Calculated properties

1. vacancy-ordered double perovskite Rb2PtBr6 (Fm-3m): r2SCAN+rVV10 with independent particles and r2SCAN+rVV10's gap high-frequency dielectric constant ε∞ in the independent-particle approximation 4.98, difference in optical absorption threshold between polarizations 0.00 eV
2. rhombohedral Au3Cs3Sb2 (No. 166): an independent-particle absorption spectrum (r2SCAN, shifted to HSE06's gap) high-frequency dielectric constant ε∞ in the independent-particle approximation 7.62, difference in optical absorption threshold between polarizations 0.02 eV, calculated offset of the absorption edge above Eg 0.08 eV
3. ScGaP2 (R3m): an independent-particle absorption spectrum (r2SCAN, shifted to HSE06's gap) high-frequency dielectric constant ε∞ in the independent-particle approximation 11.80, static birefringence Δn (IPA) 0.037, zero-frequency IPA refractive index n(0) 3.43, difference in optical absorption threshold between polarizations 0.22 eV, calculated offset of the absorption edge above Eg 1.24 eV
4. trigonal IO6RbTi (No. 149): r2SCAN with independent particles and G0W0's gap high-frequency dielectric constant ε∞ in the independent-particle approximation 3.17
5. cubic Ba2H6Zn (No. 225), gap: own, wavelength: 589, thickness: 500: r2SCAN with independent particles and LDA's gap high-frequency dielectric constant ε∞ in the independent-particle approximation 5.93
6. monoclinic iodine(I) chloride (ICl) (No. 14): r2SCAN+rVV10 with independent particles and HSE06's gap high-frequency dielectric constant ε∞ in the independent-particle approximation 5.54, constringence 6.8, difference in optical absorption threshold between polarizations 0.03 eV, theoretical maximum solar cell efficiency for a film 500 nm thick 5.7 %, linear absorption coefficient at a wavelength of 589 nm 0.00 per μm
7. Cs2SiAs2 (Ibam): r2SCAN+rVV10 with independent particles and HSE06's gap high-frequency dielectric constant ε∞ in the independent-particle approximation 6.02, difference in optical absorption threshold between polarizations 0.26 eV, theoretical maximum solar cell efficiency for a film 500 nm thick 12.4 %, linear absorption coefficient at a wavelength of 589 nm 0.00 per μm
8. monoclinic antimony telluride iodide (SbTeI) (No. 12): an independent-particle absorption spectrum (r2SCAN+D4, shifted to HSE06's gap) high-frequency dielectric constant ε∞ in the independent-particle approximation 11.31, static birefringence Δn (IPA) 0.618, zero-frequency IPA refractive index n(0) 3.36, calculated offset of the absorption edge above Eg 0.49 eV
9. monoclinic As2BCs3 (No. 15): r2SCAN+rVV10 with independent particles and HSE06's gap high-frequency dielectric constant ε∞ in the independent-particle approximation 5.00, difference in optical absorption threshold between polarizations 0.33 eV, theoretical maximum solar cell efficiency for a film 500 nm thick 13.6 %, linear absorption coefficient at a wavelength of 589 nm 0.00 per μm
10. Hg8Sb3O4F15 (P-1): r2SCAN with independent particles and HSE06's gap high-frequency dielectric constant ε∞ in the independent-particle approximation 3.38, constringence 12.8, difference in optical absorption threshold between polarizations 0.33 eV, theoretical maximum solar cell efficiency for a film 500 nm thick 2.0 %, linear absorption coefficient at a wavelength of 589 nm 0.00 per μm
11. hexagonal Cs2NaSb (No. 194), gap: own, wavelength: 589, thickness: 500: r2SCAN with independent particles and r2SCAN's gap high-frequency dielectric constant ε∞ in the independent-particle approximation 6.97
12. rhombohedral F9Hg6TaTe4 (No. 146): r2SCAN with independent particles and HSE06's gap high-frequency dielectric constant ε∞ in the independent-particle approximation 3.95, constringence 11.2, difference in optical absorption threshold between polarizations 0.06 eV, linear absorption coefficient at a wavelength of 589 nm 0.00 per μm